{"formula": "tetragonal Ge3Pu", "sg": "P4/mmm", "xc": "HISS", "calculated band gap [eV]": 0.00}
{"formula": "LiGe2P3", "sg": "Cc", "xc": "RS-DDH", "calculated band gap [eV]": 1.10}
{"formula": "cubic MnS4Y2", "sg": "Fd-3m", "case": "+3% [001] uniaxial strain", "xc": "HSEsol", "calculated band gap [eV]": 1.84}
{"formula": "tetragonal In3Se", "sg": "I4/mmm", "xc": "HSEsol", "calculated band gap [eV]": 0.00}
{"formula": "SnIn4S7", "sg": "P-3m1", "xc": "r2SCAN+rVV10", "calculated band gap [eV]": 0.16}
{"formula": "triclinic C28H18N6", "sg": "P-1", "case": "1.5 GPa", "xc": "HSE06+D3(BJ)", "calculated band gap [eV]": 0.46}
{"formula": "monoclinic As2Ca3MgN2Zn2", "sg": "Pm", "xc": "HSE06", "calculated band gap [eV]": 1.18}
{"formula": "orthorhombic Al2IrRh3W2", "sg": "Amm2", "xc": "HSE06", "calculated band gap [eV]": 0.00}
{"formula": "CrAsSe4", "sg": "C2/m", "case": "spins parallel", "xc": "HSE06", "calculated band gap [eV]": 0.00}
{"formula": "monoclinic S2Se2SnV", "sg": "Pm", "case": "(100)-plane biaxial strain: +3%", "xc": "LDA", "calculated band gap [eV]": 0.00}
{"formula": "tetragonal AgIr5", "sg": "P4/mmm", "case": "cell parameters taken from Ir5Cu", "xc": "HSE06", "calculated band gap [eV]": 0.00}
{"formula": "hexagonal Co7Ti", "sg": "P-6m2", "case": "(0001)-plane biaxial strain: -1.5%", "xc": "r²SCAN", "remark": "doubtful", "calculated band gap [eV]": 0.00}